Calculated properties

At the ωB97X-D3(BJ) level, gaseous Y(allyl)3 (name: tris(allyl)yttrium) shows a stockholder (Hirshfeld) charge on Y of 0.56 e and a Hirshfeld charge on each allyl ligand of -0.19 e.